We ran rev-vdW-DF2 on H$_{2}$(ads) → 2 H(ads) on Mo(110) with 8.0 preadsorbed O atoms per nm² (1.12 nm² cell) (remark: getting through the layer probably has a higher barrier) and found that its d$_{TS}$(H–H) of the breaking bond is 1.03 Å, its imaginary frequency of the transition state (magnitude, rigid slab) is 715 1/cm, its net Bader charge of the adsorbate at the transition state is -0.27 e and its ZPE correction to E$_{a}$,fwd is -0.01 eV.

We ran PBE0-D3(BJ) on gaseous LaCp2Cl and found that its permanent dipole moment is 3.27 D, its energy of the highest occupied molecular orbital is -6.80 eV, its calculated ΔE$_{HOMO}$-LUMO is 5.09 eV, its zero-point vibrational energy (ZPVE) is 440.2 kJ/mol, its standard-state entropy at 298 K is 481 J/(mol K) and its harmonic frequency of the mode with the highest IR intensity is 792 1/cm.

When an O atom (bonded to 2 Ga; 3.61 Å from the defect) at interstitial H (charge -1; as H on metal; nearest metals Ga at 1.6 Å, Ga at 2.1 Å, Ga at 3.0 Å, Ga at 3.1 Å and Zn at 3.3 Å) in amorphous Ga-Zn-O with Ga:Zn = 5:1 is calculated with r²SCAN (remark: such values missed their lab check; a learned potential made the glass; usually not the lowest form at this charge; includes a lasting rearrangement of the glass), the C_Q(¹⁷O) is -5.65 MHz and the asymmetry parameter of the nuclear quadrupole interaction is 0.66.

We ran DD-PBE0 on an interstitial O2 molecule in amorphous Ga-Zn oxide (Ga:Zn = 1:2) (at a site beside a void where it rests at charge 0 as a triplet O2 molecule, with O bonded to no metal, and O bonded to no metal) (remark: a learned potential made the glass; not checked against measurements, and a related check on crystals missed; one site in one model; includes a lasting rearrangement of the glass) and found that its E$_{CBM}$ - E(0/-2) is 1.10 eV, its E$_{CBM}$ - E(0/-1) is 1.23 eV and its E$_{CBM}$ - E(-1/-2) is 0.98 eV.

We ran rev-vdW-DF2//r2SCAN+rVV10 on Si$_{2}$Cl$_{6}$ adsorbate on Si–CH$_{3}$-functionalized α-cristobalite SiO$_{2}$(101) (Si–CH$_{3}$: 4.9 nm⁻²) (coverage 0.61 per nm², intact) (remark: not checked against measurements) and found that its adsorption energy (negative if bound) is -0.37 eV.

We ran GGA-PBEsol on the Σ3 (11-1)/(-1-15)[1-10] asymmetric tilt grain boundary in L12 Al3Sc (remark: not checked against measurements) and found that its specific grain boundary energy is 0.824 J/m².

When the vacancy–H complex (V$_\text{Si}$–H$_\text{i}$) in zinc-blende SiGe (an ordered alloy, charge 0, Cs symmetry, local vibrational mode: the 3rd highest of 3, a bend or wag of H across its bond to Ge) is calculated with PBEsol at r2SCAN's lattice, the ω$_{harm}$ (64-site cell, 1 k-point) is 425 1/cm.

When electron-impact dissociative attachment of CoOF gas forming CoF and O⁻ is calculated with r2SCAN-D4//ωB97X-D3(BJ) (remark: not checked against measurements; a ground state's spin is unsure), the 0 K thermochemical threshold energy is 3.52 eV.

We ran r2SCAN+rVV10 on one H2 molecule in hydrogen-free a-SiOC containing 9 at.% carbon (Si$_{42}$C$_{10}$O$_{64}$ cell) (at one cell's bottleneck, in a ring of 10 Si, 1 C and 9 O atoms, centred 2.33 Å from the nearest atom of the undisturbed glass, closest contact H to O 2.20 Å) (remark: the glass is a bond-switching model) and found that its jump distance is 4.6 Å, its greatest start-to-end displacement of an atom of the glass matrix in the activated hop is 0.1 Å, its activation energy for that single hop out of the shallower well (coarser computational settings) is 0.25 eV and its barrier height of that single hop above the lower of its two minima, at coarser numerical settings is 0.25 eV.

When Ir(PF$_{3}$)$_{3}$* dissociation into Ir(PF$_{3}$)$_{2}$* and PF$_{3}$* on Ir(111) is calculated with optB88-vdW//rev-vdW-DF2 (remark: this method puts whole depositions too far uphill), the ΔE$_{rxn}$ (species adsorbed separately) is -0.25 eV.

When the gas-phase dissociative ionization e⁻ + In(OAc) → In + OAc⁺ (rearranged) + 2 e⁻ is calculated with r2SCAN-D4//ωB97X-D3(BJ) (remark: not checked against measurements), the 0 K thermochemical threshold energy is 12.11 eV.

When CNC* dissociation into CN* and C* on Ni(111) is calculated with optB88-vdW//rev-vdW-DF2 (remark: the same calculation in rev-vdW-DF2 missed its lab check), the intrinsic activation energy of the surface step, from the adsorbed reactant is 0.58 eV.

We ran r2SCAN ΔSCF on a Ga atom (neighbours O at 1.84, 1.91, 2.07 and 2.15 Å; H at 1.68 Å; nearest metal Zn at 2.94 Å; 1.68 Å from the defect) at an O vacancy holding one H (charge -1; as H on metal; the missing O was bonded to 1 In, 1 Ga and 1 Zn; nearest metals Ga at 1.9 Å, Zn at 1.9 Å, In at 2.2 Å, In at 3.5 Å and Ga at 3.5 Å) in non-crystalline In–Ga–Zn oxide with [In]:[Ga]:[Zn] = 2:1:2 (remark: not checked against measurements; a learned potential made the glass; it may ionize in a larger cell; metals trap two of the electrons, and in HSE06 such forms are almost never as stable as charge +1; without the cell's charged background, about 0.2 eV higher per unit of positive charge) and found that its ΔE$_{B}$(Ga 2p) with respect to the pristine-film Ga average is 0.23 eV.

We ran LDA on r2SCAN geometries on the four-layer cubic inclusion on (0001) in CdSe in P6$_{3}$mc, #186 (both faces together) and found that its potential energy offset for electrons across the fault, cation-face side minus anion-face side is -0.076 eV.

We ran scalar-relativistic r2SCAN on a free pair of neutral ruthenium and lutetium atoms (lowest electronic state found, classical scattering by the repulsive part of the potential, Lu striking Ru at rest, by laboratory energy) (remark: not checked against measurements) and found that its S$_{n}$ at 273 eV is 579 eV Å², its S$_{n}$ at 819 eV is 1190 eV Å², its S$_{n}$ at 2731 eV is 2370 eV Å² and its S$_{n}$ at 8193 eV is 4040 eV Å².

When an In atom (bonded to 5 O; 3.79 Å from the defect) at an O vacancy holding one H (charge +1; as H on metal; the missing O was bonded to 2 In and 2 Ga; nearest metals Ga at 1.8 Å, Ga at 2.1 Å, In at 2.5 Å, In at 2.5 Å and Zn at 3.2 Å) in non-crystalline In–Ga–Zn oxide with [In]:[Ga]:[Zn] = 4:2:3 is calculated with r²SCAN (remark: not checked against measurements; a learned potential made the glass; without the cell's charged background, about 0.2 eV higher per unit of positive charge; with the core hole its sign may differ), the initial-state chemical shift of the In 1s binding energy from its mean in the defect-free film is -0.23 eV and the change in the atom's initial-state In 1s binding energy on introducing the defect is -0.12 eV.